DFT results

Formula  Space group  Case  Functional  Remark  Result
Mg3Zn8Al  R3m  -  r²SCAN+SOC  doubtful  DOS within ~0.4 eV of E_F 0.251 states/eV per atom
BaRh2Ga5  C2/m  -  DFT (PBEsol)  -  atomic volume 19 Å3/atom
Ga2Se5  C2/m  -  HSE12s  -  calculated band-gap energy 2.0 eV
Ba4IrCuZn2  P-6m2  neutral missing Ba atom (V(Ba)) (next to 3 Ir and 3 Zn), vs. pure elements, 32 atoms/cell  DFT (PBEsol)  doubtful  defect formation enthalpy ΔH_f 2.2 eV
(110)-oriented AuAg4Zn4 surface  I4/mmm  6.2-Å-thick slab  SevenNet-0 (machine-learned potential)  -  surface formation energy 0.8 J/m2
NbCoP  P31m  neutral missing P atom (V(P)) (9-fold site), vs. pure elements, 27 atoms/cell  MS-PBEl  doubtful: it includes the strain energy of another functional's geometry  defect formation enthalpy ΔH_f 2.4 eV
monoclinic Ag2CO3  -  Mo on the Ag site (Mo(Ag)), 1 of 12 replaced  DFT (r2SCAN)  doubtful  largest local magnetic moment (spin contribution) 2.409 μ_B
L12 PtNi3  Pm-3m  Pd on the Ni site (Pd(Ni)), 1 of 24 replaced  DFT (PBEsol)  -  DOS within ~0.4 eV of E_F 1.516 states/eV per atom; spin polarization P close to the Fermi level -48.54 %; total spin magnetic moment of the cell 18.03 μ_B; largest local magnetic moment (spin contribution) 0.718 μ_B
ZrPdSi  P-62m  (10-10) surface, 5.7 Å film  DFT (PBEsol)  -  DOS within ~0.2 eV of E_F 0.960 states/eV per atom
(11-20)-oriented NiCu4Al2 surface  R3m  4.0-Å-thick slab  hybrid DFT (HSE06)  -  electron work function 4.4 eV
Sr3Mg3Ga8  C2/m  neutral antisite Mg on the Sr sublattice (Mg(Sr)) (site 1 of 2), 28-atom supercell  DFT (LDA)  -  DOS within ~0.4 eV of E_F 0.331 states/eV per atom
In3BN4  P63mc  C on the N site (C(N)) (site 1 of 2), 1 of 16 replaced  DFT (PBEsol)  -  ΔE_sub 2.9 eV